Within optB88-vdW on rev-vdW-DF2 geometries, an ordered monolayer of the sulfonic acid C8H18O3S (R-SO3H → RSO3* + H*, R = octyl, H* on a surface anion) on bare AlN(10-10) (4.32 molecules per nm², 2 per cell) (remark: this kind of calculation missed its lab check; such changes were mostly too negative) is found to have a change in work function on coating (the step in the vacuum level, with no band bending) of -0.65 eV. An ordered monolayer of the phosphonic acid C6H2F5O3P (R-PO(OH)2 → RPO3H* + ½ H2, R = pentafluorophenyl) on Rh(111) (clean surface) (2.68 molecules per nm², 1 per cell) was studied in optB88-vdW on rev-vdW-DF2 geometries (remark: this kind of calculation missed its lab check; such changes were mostly too negative; noisy by about 0.05 eV), where its change in work function on coating equals -0.45 eV. Within optB88-vdW on rev-vdW-DF2 geometries, an ordered monolayer of the carboxylic acid C7HF5O2 (R-COOH → RCOO* + ½ H2, R = pentafluorophenyl) on bare Pt(111) (4.28 molecules per nm², 2 per cell) (remark: this kind of calculation missed its lab check; such changes were mostly too negative; noisy by about 0.05 eV) is found to have a change in work function on coating of -0.30 eV. An ordered monolayer of the alcohol C10H5F17O (R-OH → RO* + ½ H2, R = 1H,1H,2H,2H-perfluorodecyl) on bare RuAl(110) surface (3.19 molecules per nm², 2 per cell) was studied in rev-vdW-DF2 (remark: this kind of calculation missed its lab check; r2SCAN+rVV10's magnetism here may be an artefact; such changes were mostly too negative), where its change in work function on coating equals -0.12 eV. An ordered monolayer of the alcohol C12H26O (R-OH → RO* + ½ H2, R = dodecyl) on Ag(111) (clean surface) (4.63 molecules per nm², 1 per cell) was studied in BEEF-vdW on rev-vdW-DF2 geometries (remark: this kind of calculation missed its lab check; such changes were mostly too negative), where its change in work function on coating equals -0.67 eV. An ordered monolayer of the alkyne C8H6 (R-C≡CH → RCC* + ½ H2, R = phenyl) on Al(111) (clean surface) (4.84 molecules per nm², 2 per cell) was studied in rev-vdW-DF2 (remark: this kind of calculation missed its lab check; such changes were mostly too negative; a thicker slab binds a little more weakly), where its change in work function on coating equals -1.07 eV. Within BEEF-vdW on rev-vdW-DF2 geometries, an ordered monolayer of the thiol C8H18S (R-SH → RS* + ½ H2, R = octyl) on clean Ta-terminated θ-TaN(0001) (3.84 molecules per nm², 2 per cell) (remark: this kind of calculation missed its lab check; such changes were mostly too negative) is found to have a change in work function on coating of -1.85 eV. An ordered monolayer of the carboxylic acid C7HF5O2 (R-COOH → RCOO* + ½ H2, R = pentafluorophenyl) on Ru(0001) (clean surface) (3.97 molecules per nm², 2 per cell) was studied in r²SCAN+rVV10 on rev-vdW-DF2 geometries (remark: this kind of calculation missed its lab check; such changes were mostly too negative), where its change in work function on coating equals -0.06 eV. Within rev-vdW-DF2, an ordered monolayer of the thiol C18H38S (R-SH → RS* + ½ H2, R = octadecyl) on bare Nb(110) (3.72 molecules per nm², 2 per cell) (remark: this kind of calculation missed its lab check; such changes were mostly too negative) is found to have a change in work function on coating of -1.89 eV. Within optB88-vdW on rev-vdW-DF2 geometries, an ordered monolayer of the carboxylic acid C7H5F9O2 (R-COOH → RCOO* + H*, R = 1H,1H,2H,2H-perfluorohexyl, H* on a surface anion) on clean rutile SnO2(110) (1.86 molecules per nm², 2 per cell) (remark: this kind of calculation missed its lab check; sensitive to the slab's thickness; such changes were mostly too negative) is found to have a change in work function on coating (the step in the vacuum level, with no band bending) of -1.53 eV. Within r²SCAN+rVV10 on rev-vdW-DF2 geometries, an ordered monolayer of the phosphonic acid C18H39O3P (R-PO(OH)2 → RPO3H* + ½ H2, R = octadecyl) on bare TiN(100) (3.2 molecules per nm², 2 per cell) (remark: this kind of calculation missed its lab check; such changes were mostly too negative) is found to have a change in work function on coating of 0.45 eV. Within optB88-vdW on rev-vdW-DF2 geometries, an ordered monolayer of the carboxylic acid C8H8O2 (R-COOH → RCOO* + H*, R = benzyl, H* on a surface anion) on adsorbate-free α-Al2O3(0001) (3.41 molecules per nm², 2 per cell) (remark: this kind of calculation missed its lab check; such changes were mostly too negative) is found to have a change in work function on coating (the step in the vacuum level, with no band bending) of -1.21 eV. An ordered monolayer of the carboxylic acid C13H10O2 (R-COOH → RCOO* + ½ H2, R = biphenyl-4-yl) on Ir(111) (clean surface) (5.24 molecules per nm², 2 per cell) was studied in optB88-vdW on rev-vdW-DF2 geometries (remark: this kind of calculation missed its lab check; such changes were mostly too negative; noisy by about 0.05 eV), where its change in work function on coating equals -2.46 eV. An ordered monolayer of the alcohol C10H5F17O (R-OH → RO* + ½ H2, R = 1H,1H,2H,2H-perfluorodecyl) on Co(0001) (clean surface) (3.17 molecules per nm², 1 per cell) was studied in optB88-vdW on rev-vdW-DF2 geometries (remark: this kind of calculation missed its lab check; such changes were mostly too negative; noisy by about 0.05 eV), where its change in work function on coating equals -0.58 eV. Within BEEF-vdW on rev-vdW-DF2 geometries, an ordered monolayer of the carboxylic acid C19H38O2 (R-COOH → RCOO* + ½ H2, R = octadecyl) on bare β-Mo2N(001) (3.69 molecules per nm², 2 per cell) (remark: this kind of calculation missed its lab check; r2SCAN+rVV10's magnetism here may be an artefact; such changes were mostly too negative) is found to have a change in work function on coating of -0.73 eV. An ordered monolayer of the sulfonic acid C4H10O3S (R-SO3H → RSO3* + H*, R = butyl, H* on a surface anion) on uncovered β-Ga2O3 (010) surface (2.91 molecules per nm², 2 per cell) was studied in r²SCAN+rVV10 on rev-vdW-DF2 geometries (remark: this kind of calculation missed its lab check; such changes were mostly too negative), where its change in work function on coating (the step in the vacuum level, with no band bending) equals -0.45 eV. Within rev-vdW-DF2, an ordered monolayer of the alcohol C10H5F17O (R-OH → RO* + H*, R = 1H,1H,2H,2H-perfluorodecyl, H* on a surface anion) on bare monoclinic HfO2(001) (2.53 molecules per nm², 2 per cell) (remark: this kind of calculation missed its lab check; such changes were mostly too negative; the surface may rebuild to a lower form) is found to have a change in work function on coating (the step in the vacuum level, with no band bending) of -0.85 eV. An ordered monolayer of the carboxylic acid C7HF5O2 (R-COOH → RCOO* + H*, R = pentafluorophenyl, H* on a surface anion) on bare GaN(10-10) surface (2.43 molecules per nm², 2 per cell) was studied in rev-vdW-DF2 (remark: this kind of calculation missed its lab check; such changes were mostly too negative), where its change in work function on coating (the step in the vacuum level, with no band bending) equals -0.48 eV. An ordered monolayer of the carboxylic acid C7HF5O2 (R-COOH → RCOO* + ½ H2, R = pentafluorophenyl) on Cu(100) (clean surface) (2.63 molecules per nm², 1 per cell) was studied in r²SCAN+rVV10 on rev-vdW-DF2 geometries (remark: this kind of calculation missed its lab check; such changes were mostly too negative), where its change in work function on coating equals 0.01 eV. Within rev-vdW-DF2, an ordered monolayer of the phosphonic acid C18H39O3P (R-PO(OH)2 → RPO3H* + H*, R = octadecyl, H* on a surface anion) on clean rutile TiO2(110) (2.61 molecules per nm², 1 per cell) (remark: this kind of calculation missed its lab check; sensitive to the slab's thickness; such changes were mostly too negative) is found to have a change in work function on coating (the step in the vacuum level, with no band bending) of -1.19 eV. An ordered monolayer of the phosphonic acid C11H23O3P (R-PO(OH)2 → RPO3H* + ½ H2, R = undec-10-enyl) on bare NiAl(110) surface (4.33 molecules per nm², 1 per cell) was studied in BEEF-vdW on rev-vdW-DF2 geometries (remark: this kind of calculation missed its lab check; such changes were mostly too negative), where its change in work function on coating equals -1.57 eV. An ordered monolayer of the carboxylic acid C9H18O2 (R-COOH → RCOO* + ½ H2, R = octyl) on bare ZrN(100) (4.77 molecules per nm², 1 per cell) was studied in rev-vdW-DF2 (remark: this kind of calculation missed its lab check; such changes were mostly too negative), where its change in work function on coating equals 0.14 eV. An ordered monolayer of the sulfonic acid C10H5F17O3S (R-SO3H → RSO3* + ½ H2, R = 1H,1H,2H,2H-perfluorodecyl) on Au(111) (clean surface) (3.43 molecules per nm², 1 per cell) was studied in r²SCAN+rVV10 on rev-vdW-DF2 geometries (remark: this kind of calculation missed its lab check; such changes were mostly too negative; without the herringbone reconstruction), where its change in work function on coating equals 1.42 eV. Within optB88-vdW on rev-vdW-DF2 geometries, an ordered monolayer of the alcohol C12H26O (R-OH → RO* + H*, R = dodecyl, H* on a surface anion) on bare MgO(100) surface (3.79 molecules per nm², 1 per cell) (remark: this kind of calculation missed its lab check; such changes were mostly too negative; protons moved, so the layer isn't quite the equation's product) is found to have a change in work function on coating (the step in the vacuum level, with no band bending) of -0.51 eV. An ordered monolayer of the thiol C6H6S (R-SH → RS* + ½ H2, R = phenyl) on bare CoSi2(111), ending in a Si-Co-Si trilayer (3.28 molecules per nm², 2 per cell) was studied in rev-vdW-DF2 (remark: this kind of calculation missed its lab check; such changes were mostly too negative), where its change in work function on coating equals -1.47 eV. An ordered monolayer of the silanetriol C7H10O3Si (O-H* + R-Si(OH)3 → O-Si(OH)2R* + H2O, R = benzyl) on 4H-SiC(0001), with one OH on each top Si atom (4.07 molecules per nm², 2 per cell) was studied in optB88-vdW on rev-vdW-DF2 geometries (remark: this kind of calculation missed its lab check; on the hexagonally stacked one of this polytype's two terraces; such changes were mostly too negative; the silanes aren't cross-linked; the uncoated slab has two close forms, which differ in work function), where its change in work function on coating (the step in the vacuum level, with no band bending) equals 1.06 eV. Within r²SCAN+rVV10 on rev-vdW-DF2 geometries, an ordered monolayer of the thiol C10H5F17S (R-SH → RS* + ½ H2, R = 1H,1H,2H,2H-perfluorodecyl) on bare TiC(100) surface (3.57 molecules per nm², 2 per cell) (remark: this kind of calculation missed its lab check; such changes were mostly too negative) is found to have a change in work function on coating of -0.20 eV. Within BEEF-vdW on rev-vdW-DF2 geometries, an ordered monolayer of the aminosilane C15H35NOSi (O-H* + R-SiMe2(NMe2) → O-SiMe2R* + HNMe2, R = 11-hydroxyundecyl) on β-Si3N4(0001) surface with 6.0 OH/nm² and 6.0 NH/nm² (2 molecules per nm², 1 per cell) (remark: this kind of calculation missed its lab check; such changes were mostly too negative) is found to have a change in work function on coating (the step in the vacuum level, with no band bending) of -1.56 eV.